Computed values

* Be35FeSe36 (P1): DFT-r2SCAN net magnetization 0.00 μ_B/atom
* KNaLaTaO5 (P4/nmm, #129): DFT-r2SCAN net magnetization 0.00 μ_B/atom